Simulation summary

HgGeSe (space group C2/m) by r2SCAN+rVV10 -> lightness (L*) 72, CIE 1976 a* coordinate -2, color parameter b* 0.00, C* 2
monoclinic C₁₁H₉ClCuN₉ (space group P2₁/m) by r2SCAN+rVV10 -> Cl NQCC (absolute value) 18.8 MHz, highest ν_NQR(Cl) 10.4 MHz
orthorhombic Cr1 V6 W5 (space group Immm) by r2SCAN meta-GGA -> mean V Bader volume 10.4 Å^3, mean W Bader volume 19.0 Å^3, mean Cr Bader volume 13.2 Å^3
monoclinic Ca2 Cu1 O6 W1 (space group P2₁/c) by r2SCAN meta-GGA (remark: elastically unstable) -> C11 218 GPa, C12 100 GPa, C13 96.7 GPa, C22 213 GPa, C23 109 GPa, C33 317 GPa